Ru (space group P63/mmc), free-standing 2.99 nm thick (0001) film, 14 atomic layers, with 7.9 H atoms/nm² adsorbed in an ordered layer on the top face by PBEsol on rescaled r2SCAN geometries (remark: not checked against measurements) → adsorption energy per H atom (against ½ H2, negative if bound, without zero-point energy) -0.80 eV